Computed values

HSE06 predicts that Pb on Zn's site in wurtzite ZnO (P63mc) (charge +1, spin 1/2, about C3v symmetry, nucleus: Zn with 4 O at 1.95 to 2.01 Å, 3.31 Å from the atom with the most spin, mean of 3 alike) (remark: the isotropic part lacks core polarization) has an isotropic ⁶⁷Zn hyperfine coupling a of -2.66 MHz and an axial ⁶⁷Zn hyperfine coupling b (A∥ = a + 2b) of 0.32 MHz.